{"compound": "the gas-phase dissociative ionization e⁻ + InH2(NHtBu) → InH(NHtBu)⁺ + H + 2 e⁻", "method": "B2GP-PLYP-D3(BJ)//ωB97X-D3(BJ)", "remark": "not checked against measurements", "thermochemical threshold energy at 0 K [eV]": 9.12}
{"compound": "Br⁻ production by DEA to gas-phase SiF2BrI with SiF2I as the neutral fragment", "method": "B2GP-PLYP-D3(BJ)//ωB97X-D3(BJ)", "remark": "not checked against measurements", "thermochemical threshold energy at 0 K [eV]": 0.72}
{"compound": "gas-phase dissociative electron attachment e⁻ + AlMeBr → AlBr⁻ + CH3", "method": "r2SCAN-D4//ωB97X-D3(BJ)", "remark": "not checked against measurements", "thermochemical threshold energy at 0 K [eV]": 1.16}
{"compound": "the gas-phase dissociative ionization e⁻ + TeF → Te⁺ + F + 2 e⁻", "method": "r2SCAN-D4//ωB97X-D3(BJ)", "remark": "not checked against measurements", "thermochemical threshold energy at 0 K [eV]": 12.55}
{"compound": "polar dissociation of an isolated PtF4 molecule to PtF3⁺ and F⁻ by electron impact", "method": "ωB97M-V//ωB97X-D3(BJ)", "remark": "not checked against measurements; a ground state's spin is unsure", "thermochemical threshold energy at 0 K [eV]": 11.29}
{"compound": "the gas-phase dissociative ionization e⁻ + NbO(OMe)2 → Nb(OMe)2⁺ + O + 2 e⁻", "method": "PBE0-D3(BJ)//ωB97X-D3(BJ)", "remark": "not checked against measurements", "thermochemical threshold energy at 0 K [eV]": 13.73}
{"compound": "O⁻ production by DEA to gas-phase IrOCl2 with IrCl2 as the neutral fragment", "method": "ωB97M-V//ωB97X-D3(BJ)", "remark": "not checked against measurements; unsure, as CCSD(T) disagrees", "thermochemical threshold energy at 0 K [eV]": 2.52}
{"compound": "gas-phase electron-impact dissociative ionization e + Sn(O2CH)2 → Sn(O2CH)⁺ + O2CH + 2e", "method": "PBE0-D3(BJ)//ωB97X-D3(BJ)", "remark": "not checked against measurements", "thermochemical threshold energy at 0 K [eV]": 11.00}
{"compound": "the gas-phase dissociative ionization e⁻ + W(NH2)2 → W(NH2)⁺ + NH2 + 2 e⁻", "method": "ωB97M-V//ωB97X-D3(BJ)", "remark": "not checked against measurements; a ground state's spin is unsure", "thermochemical threshold energy at 0 K [eV]": 10.82}
{"compound": "gas-phase dissociative ionization e⁻ + CuH(hfac) → CuH + hfac⁺ (rearranged) + 2 e⁻", "system": "hfac: hexafluoroacetylacetonato", "method": "r2SCAN-D4//ωB97X-D3(BJ)", "remark": "not checked against measurements", "thermochemical threshold energy at 0 K [eV]": 13.19}
{"compound": "the gas-phase dissociative ionization e⁻ + InMe2(OAc) → InMe(OAc)⁺ + CH3 + 2 e⁻", "method": "r2SCAN-D4//ωB97X-D3(BJ)", "remark": "not checked against measurements", "thermochemical threshold energy at 0 K [eV]": 9.06}
{"compound": "the gas-phase dissociative electron attachment e⁻ + Si(O)Me2 → SiMe2⁻ + O", "method": "ωB97M-V//ωB97X-D3(BJ)", "remark": "not checked against measurements", "thermochemical threshold energy at 0 K [eV]": 6.20}
{"compound": "fragmentation of a free AgS molecule into the Ag⁻ anion and atomic sulfur upon electron capture", "method": "ωB97M-V//ωB97X-D3(BJ)", "remark": "not checked against measurements; unsure, as CCSD(T) disagrees", "thermochemical threshold energy at 0 K [eV]": 1.33}
{"compound": "the gas-phase dissociative ionization e⁻ + ZrF4(NH3) → ZrF4⁺ + NH3 + 2 e⁻", "method": "PBE0-D3(BJ)//ωB97X-D3(BJ)", "remark": "not checked against measurements", "thermochemical threshold energy at 0 K [eV]": 14.57}
{"compound": "Cl⁻ production by DEA to gas-phase FeOCl2 with FeOCl as the neutral fragment", "method": "CCSD(T)//ωB97X-D3(BJ)", "remark": "not checked against measurements; some of this molecule's thresholds have a large triples correction; a ground state's spin is unsure", "thermochemical threshold energy at 0 K [eV]": -1.22}
{"compound": "gas-phase EI fragmentation pathway MoO2I2 + e⁻ → MoO2I + I⁺ + 2e⁻", "method": "ωB97M-V//ωB97X-D3(BJ)", "remark": "not checked against measurements; includes a large, rough spin-orbit shift", "thermochemical threshold energy at 0 K [eV]": 12.98}
{"compound": "gas-phase dissociative ionization e⁻ + Ga(CH2tBu)Cl2 → Ga(CH2tBu)Cl⁺ + Cl + 2 e⁻", "method": "r2SCAN-D4//ωB97X-D3(BJ)", "remark": "not checked against measurements", "thermochemical threshold energy at 0 K [eV]": 10.94}
{"compound": "fragmentation of a free CO molecule into the C⁻ anion and atomic oxygen upon electron capture", "method": "ωB97M-V//ωB97X-D3(BJ)", "remark": "not checked against measurements", "thermochemical threshold energy at 0 K [eV]": 9.80}
{"compound": "gas-phase dissociative electron attachment e⁻ + PhOMe → Ph⁻ + OCH3", "system": "parent molecule: anisole", "method": "CCSD(T)//ωB97X-D3(BJ)", "remark": "not checked against measurements", "thermochemical threshold energy at 0 K [eV]": 3.21}
{"compound": "O⁻ production by DEA to gas-phase AsO2(OH) with AsO(OH) as the neutral fragment", "method": "PBE0-D3(BJ)//ωB97X-D3(BJ)", "remark": "not checked against measurements", "thermochemical threshold energy at 0 K [eV]": 1.44}
{"compound": "gas-phase dissociative ionization e⁻ + HCOOMe → O2CH + CH3⁺ + 2 e⁻", "system": "parent molecule: methyl formate", "method": "B2GP-PLYP-D3(BJ)//ωB97X-D3(BJ)", "remark": "this method's mean absolute error is over its lab check's limit", "thermochemical threshold energy at 0 K [eV]": 13.65}
{"compound": "gas-phase dissociative electron attachment e⁻ + Ru(OMe) → Ru⁻ + OCH3", "method": "PBE0-D3(BJ)//ωB97X-D3(BJ)", "remark": "not checked against measurements; an atom's spin-orbit lowering may be too small", "thermochemical threshold energy at 0 K [eV]": 1.86}
{"compound": "gas-phase dissociative electron attachment e⁻ + HfCl(NMe2) → HfCl + NMe2⁻", "method": "PBE0-D3(BJ)//ωB97X-D3(BJ)", "remark": "not checked against measurements; the spin-orbit correction may lower a closed shell slightly too much", "thermochemical threshold energy at 0 K [eV]": 3.60}
{"compound": "gas-phase dissociative ionization e⁻ + HfCpBr → HfBr⁺ + Cp + 2 e⁻", "method": "r2SCAN-D4//ωB97X-D3(BJ)", "remark": "not checked against measurements; a ground state's spin is unsure", "thermochemical threshold energy at 0 K [eV]": 11.52}